Computed values

crystal, case, functional, remark, result
the reaction BHOC(CH3)(CHC(CH3)(O))* → BOC(CH3)(CHC(CH3)(O))* + H* on Rh(211), -, optB88-vdW//rev-vdW-DF2, not checked against measurements; a bond is so stretched that an adsorbate may be little more than its pieces, ΔE_rxn (species adsorbed separately) -0.82 eV
a-SiO2 with an OH site density of 4.1 sites/nm², "reaction Mo(CO)6 → Mo(CO)5* + CO at a full inhibitor layer of butyltrihydroxysilane (bound by Si(nBu)(OH)3 + H* → SiC4H11O2* + H2O; 2.8 per nm²), less one molecule per cell,, 1.45 nm² cell", rev-vdW-DF2//r2SCAN+rVV10, not checked against measurements; one patch of a glass that a learned potential made; the slab has a lower form, energy of the adsorbed products relative to the separated reactants 0.54 eV
reaction Mo(cyclo[CCHCHCHCH])(Cp)* → Mo(Cp)* + cyclo[CCHCHCHCH]* on Mo(111), -, RPBE//rev-vdW-DF2, this method puts whole depositions too far uphill, ΔE_rxn (species adsorbed separately) -0.93 eV
H abstraction from H2O* by Me-amd* yielding OH* and HMe-amd* on the (0001) surface of ruthenium, "HMe-amd: N,N'-dimethylacetamidine, Me-amd: N,N'-dimethylacetamidinate", optB88-vdW//rev-vdW-DF2, not checked against measurements, ΔE_rxn (species adsorbed separately) -0.14 eV
Cu(100) with 3.9 Br per nm² on its terrace, "etch step *CuBr + *Br → CuBr2(g) (the Cu is an adatom, and takes Br from the terrace), 1.01 nm² cell", RPBE//r2SCAN+rVV10, not checked against measurements; the open-shell product is less sure, ΔE to the separated products 1.76 eV; E_des(product) 1.99 eV
hydroxylated monoclinic HfO2(001) with 7.6×10¹⁴ cm⁻² bridging OH groups, "reaction O-H* + (O)2Hf(NEtMe)2* → (O)3Hf(NEtMe)* + HNEtMe (later ligand exchange; following O-H* + Hf(NEtMe)4 → O-Hf(NEtMe)3* + HNEtMe and then O-H* + O-Hf(NEtMe)3* → (O)2Hf(NEtMe)2* + HNEtMe; the grafted Hf is bonded to three O of the surface), 1.06 nm² cell", RPBE//r2SCAN+rVV10, not checked against measurements; may be largely strain, E_rxn to fully separated products -1.14 eV; energy of reaction to the adsorbed products (desorption not included) -1.24 eV; energy required to desorb the gaseous product 0.10 eV
"OH- and NH-terminated β-Si3N4(0001) (6.0 OH/nm², 6.0 NH/nm²)", "reaction O-H* + HfCl4 → O-HfCl3* + HCl at a full inhibitor layer of bis(dimethylamino)dimethylsilane (bound by SiMe2(NMe2)2 + H* → SiC4H12N* + C2H7N; 2.0 per nm²), less one molecule per cell,, 1.50 nm² cell", ωB97M-V//r2SCAN+rVV10, not checked against measurements; the slab has a lower form, ΔE_rxn (separated reactants → separated products) -0.32 eV
the reaction CH3CO* → CH2CO* + H* on Ir(111) precovered with 7.8 CO per nm², 1.03 nm² cell, r2SCAN+rVV10//rev-vdW-DF2, "not checked against measurements; the layer rearranges into a higher form than its reference, and a lower one may exist", ΔE_rxn (species adsorbed separately) 0.62 eV
Si(111) covered by 1 ML F (one per top Si atom), "etch step (*Si)SiF3 → *SiF + SiF2(g) (SiF2 leaving; once the site has reacted with 2 F2), 1.15 nm² cell", RPBE//r2SCAN+rVV10, r2SCAN+rVV10 missed its lab check on desorption; an adsorbed atom starts beneath the surface, ΔE to the separated products 0.94 eV; E_des(product) -0.22 eV
dissociation of adsorbed CH2NH2 into adsorbed CH2NH and adsorbed H on the Si-terminated (021) surface of C49-TiSi2 (indexed with a < c < b), -, rev-vdW-DF2, not checked against measurements; the surface itself rearranges, ΔE_rxn (species adsorbed separately) 0.10 eV
elementary step *ScCl3 + *Al → *ScCl2 + *AlCl on the Al–Sc-terminated (111) surface of Al3Sc, -, optB88-vdW//rev-vdW-DF2, this method puts whole depositions too far uphill, ΔE_rxn (species adsorbed separately) 0.78 eV
reaction Mo(CO)6* → Mo(CO)5* + CO* on Si-terminated tetragonal MoSi2(112) precovered with 2.4 Cl per nm², 1.65 nm² cell, optB88-vdW//rev-vdW-DF2, this method puts whole depositions too far uphill, ΔE_rxn (species adsorbed separately) -0.58 eV
clean cobalt (0001) surface, "reaction MoCl5 → MoCl5* (between the inhibitors) at a full inhibitor layer of acetylacetone (enol) (bound by Hacac → C5H7O2* + ½ H2; 2.7 per nm²), 1.47 nm² cell", rev-vdW-DF2//r2SCAN+rVV10, "not checked against measurements; other bonds change too; the inhibitors move aside, over an unknown barrier", energy of the adsorbed products relative to the separated reactants -1.17 eV